First-principles data

Task: estimate the HSE06 result for an interstitial hydrogen atom adjacent to the indium vacancy in monoclinic indium gallium zinc oxide (InGaZnO$_4$) (P2/m, No. 10) (Ga and Zn ordered in rows, charge -1, spin 1/2, on the In site with 6 O at a mean 2.19 Å, about Cs symmetry, nucleus: In with 6 O at 2.10 to 2.27 Å, 2.23 Å from the atom with the most spin, mean of 2 alike) (remark: the isotropic part lacks core polarization).
Answer: ¹¹⁵In isotropic hyperfine constant -77.4 MHz and ¹¹⁵In anisotropic HF coupling A$_{aniso}$ (A∥ = A$_{iso}$ + 2A_aniso) -2.14 MHz

Task: estimate the ωB97M-V//r²SCAN+rVV10 result for HfCl4 adsorbed on a full inhibitor layer of ethanethiol (bound by EtSH + OH* → C2H5S* + H2O; 3.3 per nm²) on non-crystalline HfO$_2$ with 6.7 surface OH groups per square nanometer (1.19 nm² cell) (remark: not checked against measurements; includes a rearrangement of the surface; one patch of a glass that a learned potential made).
Answer: molecular adsorption energy (negative if bound) -1.62 eV

Task: estimate the RPBE//r²SCAN+rVV10 result for the reaction SiH2(g) + Cl* → SiH2Cl* (insertion in a surface bond) at a surface Si atom that is rebonded to a step on Si(001)-(2×1)-Cl surface with SB steps (rebonded) (4.73 nm² cell) (remark: not checked against measurements; a structure isn't fully relaxed).
Answer: reactant adsorption energy (negative if bound) -1.08 eV and ΔE$_{rxn}$ from the separated reactants to the product, at the most favourable site found -2.36 eV

Q: What does rev-vdW-DF2 give for aluminum adlayer on aluminum-terminated NiAl(100) (1.0 nm² cell)?
A: The work function at an adsorbate density of 8.0 nm⁻² is 4.37 eV, the mean atoms-in-molecules (Bader) net charge per adsorbate at 8.0 per square nanometre is -0.01 e, the work function at an adsorbate density of 12.1 nm⁻² is 4.59 eV, the mean atoms-in-molecules (Bader) net charge per adsorbate at 12.1 per square nanometre is 0.01 e, the work function at an adsorbate density of 14.1 nm⁻² is 4.31 eV and the mean atoms-in-molecules (Bader) net charge per adsorbate at 14.1 per square nanometre is 0.02 e.

Q: What does B3LYP-D4/C-PCM give for the sixth transition state in the aqueous cleavage of the Si-N bond of Si(NH2)3-N(SiH3)2 (a cluster model of silicon nitride) by water (helped by H3PO4) (3 further explicit waters, etchant at 1 mol/L, associative path; at this point: Si-N breaks)?
A: The Si–N distance to the leaving group is 2.698 Å and the imaginary frequency magnitude is 67 1/cm.

Q: What does ωB97M-V//PBE0-D3(BJ) give for the gas-phase reaction TeF → Te + F (remark: spin-orbit coupling is treated only roughly)?
A: The bond-breaking enthalpy at 298 K is 344.8 kJ/mol, the free energy change ΔG for the reaction at 298 K, 1 bar is 315 kJ/mol, the free energy change ΔG for the reaction at 500 K, 1 bar is 294 kJ/mol and the free energy change ΔG for the reaction at 700 K, 1 bar is 273 kJ/mol.

Task: estimate the HSE06 result for a vacancy of As beside a vacancy of As in free-standing monolayer arsenene (buckled honeycomb) (remark: such sites, shapes and spins missed their lab check).
Answer: net spin magnetic moment (q = +1) 1 Bohr magnetons, net spin magnetic moment (q = 0) 0.0 Bohr magnetons and net spin magnetic moment (q = -1) 1 Bohr magnetons

Q: What does LAK on r²SCAN geometries give for an In atom (bonded to 5 O and 1 H; to 5 O without the defect; 2.10 Å from the defect) at an O vacancy holding two H (charge 0; as two H on metals; the missing O was bonded to 3 In and 1 Zn; nearest metals In at 2.1 Å, In at 2.2 Å, Zn at 2.3 Å, In at 3.1 Å and In at 3.2 Å) in amorphous In-Ga-Zn oxide (In:Ga:Zn = 10:1:1) (remark: such values missed their lab check, which had only other elements; a learned potential made the glass)?
A: The C_Q(¹¹⁵In) is 190 MHz.

Q: What does PBEsol ΔSCF on r²SCAN+rVV10 geometries give for an F atom (bonded to Ru of the surface; F-surface Ru 2.01 Å) of reacted ClF3 (split into ClF2 (on Ru) and F (on Ru)) on Ru(0001) fully covered with fcc-site H (coverage 0.99 per nm²) (remark: not checked against measurements; other products may be lower)?
A: The F 1s BE shift (adsorbate-free surface's work function added, ref. average of the inequivalent Cl-bonded F atoms in ClF$_3$ gas) is -6.00 eV.

Q: What does HSE06-D3//r²SCAN+rVV10 give for O2 adsorbed on 4H-SiC(0001), with one H on each top Si atom (coverage 1.02 per nm², intact) (remark: not checked against measurements; at best metastable, as a reacted form is lower in r2SCAN+rVV10)?
A: The E$_{ads}$ (negative for stable adsorption) is -0.08 eV.

Task: estimate the HSE06-D3(BJ)//r²SCAN+rVV10 with a CCSD(T) cluster correction result for the etch step (*O)SiF3 + NH3(g) → *OH + SiF3(NH2)(g) (NH3 breaking the last Si-O back bond; once the site has reacted with 1 HF) on (0001)-oriented α-quartz (SiO$_2$) with 9.7 × 10¹⁴ geminal surface hydroxyls per cm² (1.44 nm² cell) (remark: not checked against measurements; a better way to the gas may need less).
Answer: desorption energy of the gas-phase product 0.81 eV

Q: What does PBE0-D3(BJ) give for the gas-phase reaction SiH3CH3 → SiHCH3 + H2 (remark: not checked against measurements)?
A: The enthalpy of reaction at 298 K is 247.0 kJ/mol and the reaction entropy at 298 K and 1 bar is 136 J/(mol K).